Computed values

When InGaAl2Sb4 [P3m1] is calculated with PBE+D2, the computed band gap is 0.00 eV. When VSeS [P-6m2] (on the lattice of WSeS) is calculated with r²SCAN, the computed band gap is 0.00 eV. We ran PBEsol on InAlSb2 [P-4m2] (+2% biaxial strain in the (110) plane) and found that its computed band gap is 0.23 eV. When an isolated sheet of GaTe (-1% in-plane biaxial strain) is calculated with HSE06@PBE, the computed band gap is 2.21 eV.